First-principles data

| formula | case | theory | remark | result |
|---|---|---|---|---|
| Pd at the (10-11)[1-210] symmetric tilt grain boundary in hcp Ru | one solute atom per 0.66 nm² | r2SCAN | not checked against measurements | E(solute at its most stable site on either fracture surface) − E(solute on a substitutional site in bulk Ru) -1.13 eV |
| the second transition state in the aqueous cleavage of the Si-O bond of Si(CH3)F2-OSiH3 (a cluster model of a low-k organosilicate) by H3PO4 | 3 further explicit waters, etchant at 1 mol/L, associative path; at this point: H transfer | B3LYP-D4/C-PCM | - | silicon–oxygen separation along the bond to the leaving group 1.856 Å; magnitude of the imaginary frequency ν‡ 442 1/cm |